DFT results

Within optB88-vdW, In₃GaPSb₃ (space group Pmm2) is found to have a highest Γ-point phonon frequency of the simulation cell of 287.0 cm-1.